Calculated properties

LDA run on CuAgB2S4 (space group I-4) finished: calculated band gap = 1.7 eV
HSE run on Ti2Mo2Ru (space group I4/mmm) finished: calculated band gap = 0.0 eV